First-principles data

1. Sr4O2I3Br in Cm: r2SCAN+D3(BJ) (remark: doubtful: it includes the strain energy of another functional's geometry) ΔE_f -2.6 eV per atom
2. BeCd3Te4 in #156: PBEsol+SOC calculated smallest direct gap 0.591 eV
3. TaNi2Pb in #225: DFT-LDA (remark: without LO-TO splitting) ω_max(Γ) 161 1/cm
4. Sc3Pd2Ag in #123: GGA-PBEsol ΔE_f -0.7 eV per atom